DFT results

Calculations on an ordered monolayer of the carboxylic acid C13H26O2 (R-COOH → RCOO* + H*, R = dodecyl, H* on a surface anion) on unmodified ZrO$_{2}$(001) in the monoclinic phase (2.48 molecules per nm², 2 per cell) with r2SCAN+rVV10 on rev-vdW-DF2 geometries (remark: not checked against measurements; the surface may rebuild to a lower form; includes a rearrangement of the surface) yield a reaction energy per molecule (from the uncoated surface and the gas, negative if favourable) of -3.51 eV.